wurtzite GaN (space group P63mc), Mg on Ga's site next to interstitial F, charge -1, spin 1/2, about Cs symmetry, nucleus: Ga with 4 N at 1.94 to 1.95 Å, 4.15 Å from the atom with the most spin, mean of 2 alike
functional: HSE06 hybrid DFT
remark: the isotropic part lacks core polarization
A_iso(⁶⁹Ga): -3.10 MHz
dipolar hyperfine coupling T(⁶⁹Ga) (A∥ = A_iso + 2T): 1.61 MHz

β-Ga₂O₃, potassium dopant on a gallium site, charge -1, spin 1/2, on the Ga site with 6 O at a mean 2.00 Å, about C1 symmetry, nucleus: Ga with 6 O at 1.95 to 2.08 Å, 2.08 Å from the atom with the most spin
functional: PBEsol on HSE06 geometries
remark: this charge is never the stable one; the isotropic part lacks core polarization
A_iso(⁶⁹Ga): -32.6 MHz
dipolar hyperfine coupling T(⁶⁹Ga) (A∥ = A_iso + 2T): -0.36 MHz

zinc-blende GaAs, gallium–sulfur complex (Ga_As–S_As), charge +1, spin 1, about Cs symmetry, nucleus: Ga with 4 Ga at 2.39 to 2.52 Å, part of the defect and with the most spin
functional: HSE06 hybrid DFT
remark: the ground state is unsure; the isotropic part lacks core polarization
A_iso(⁶⁹Ga): -89.3 MHz
dipolar hyperfine coupling T(⁶⁹Ga) (A∥ = A_iso + 2T): -40.3 MHz

cubic GaP, platinum dopant on a gallium site, charge +1, spin 1, about Cs symmetry, nucleus: Ga with 4 P at 2.35 to 2.38 Å, 3.9 Å from the atom with the most spin
functional: HSE06 hybrid DFT
remark: the ground state is unsure; the isotropic part lacks core polarization
A_iso(⁶⁹Ga): 30.7 MHz
dipolar hyperfine coupling T(⁶⁹Ga) (A∥ = A_iso + 2T): 3.92 MHz